Q: What does ωB97M-V//ωB97X-D3(BJ) give for the reaction IrO2I2⁺(g, rearranged) → IrOI2(g) + O⁺(g) (remark: not checked against measurements)?
A: The ΔE of dissociation at 0 K is 8.30 eV.

Task: estimate the r²SCAN result for a N interstitial (N_i) in NiSi (nickel monosilicide) [#62] (P_NH3 = P_H2 = 1 bar, solid solution only, compounds not considered) (remark: not checked against measurements).
Answer: log10 of the nitrogen solubility (atoms per host atom) at 100 °C -33.4, log10 of the nitrogen solubility (atoms per host atom) at 400 °C -18.1 and log10 of the nitrogen solubility (atoms per host atom) at 800 °C -10.9